Computed values

When an O atom (neighbours Ga at 1.88 Å (which has 4 O), Zn at 1.93 Å (4 O), Zn at 2.08 Å (4 O), Zn at 2.11 Å (4 O); 2.5 Å from the defect) at an O vacancy (charge +2; the missing O was bonded to 1 In, 1 Ga and 2 Zn; nearest metals Zn at 2.1 Å, In at 2.2 Å, Zn at 2.3 Å, Ga at 2.6 Å and Ga at 3.6 Å) in amorphous InGaZnO4 cooled from the melt at 3 K/ps is calculated with r2SCAN ΔSCF (remark: not checked against measurements; a learned potential made the glass; includes a lasting rearrangement of the glass; without the cell's charged background, about 0.2 eV higher per unit of positive charge), the O 1s core-level shift (CLS) from the mean O binding energy in the pristine film is 0.10 eV.